Co_2 on clean InP(110), putative ground state, reactive adsorption included
functional: r²SCAN+rVV10
remark: this method missed its lab check; an atom lies within the surface; it reacts with the surface, and a lower structure may well be missing
Eb = [n E_adatom/slab − E_cluster/slab − (n − 1) E_slab]/n: 0.20 eV

a 6-atom Fe cluster on bare TiC(100), lowest form found, unreacted with the surface
functional: r²SCAN+rVV10
remark: this method missed its lab check; its magnetic state differs between methods
Eb = [n E_adatom/slab − E_cluster/slab − (n − 1) E_slab]/n: 0.80 eV
E_(N−1) + E1 − EN (adsorbed clusters and isolated adatom): 0.84 eV
ΔE per atom relative to bulk metal: 1.04 eV
binding energy per atom relative to free atoms (positive = bound): 3.84 eV
fragmentation energy into adsorbed clusters of 4 and 2 atoms: 0.92 eV
fragmentation energy into adsorbed clusters of 3 and 3 atoms: 1.51 eV

Bi_6 on clean TaC(100), lowest-energy structure found, unreacted with the surface
functional: RPBE
remark: the same calculation in r2SCAN+rVV10 missed its lab check
Eb = [n E_adatom/slab − E_cluster/slab − (n − 1) E_slab]/n: -0.12 eV
E_(N−1) + E1 − EN (adsorbed clusters and isolated adatom): -0.34 eV
binding energy per atom relative to free atoms (positive = bound): 2.15 eV
fragmentation energy into adsorbed clusters of 4 and 2 atoms: 0.02 eV
fragmentation energy into adsorbed clusters of 3 and 3 atoms: -0.17 eV

4-atom palladium nucleus on the clean distorted cubic TaN(100) surface, lowest-energy structure found, unreacted with the surface
functional: RPBE
remark: the same calculation in r2SCAN+rVV10 missed its lab check; a soft, vacancy-free slab, unlike the real crystal
Eb = [n E_adatom/slab − E_cluster/slab − (n − 1) E_slab]/n: 0.31 eV
E_(N−1) + E1 − EN (adsorbed clusters and isolated adatom): 0.52 eV
binding energy per atom relative to free atoms (positive = bound): 2.71 eV
fragmentation energy into adsorbed clusters of 2 and 2 atoms: 0.49 eV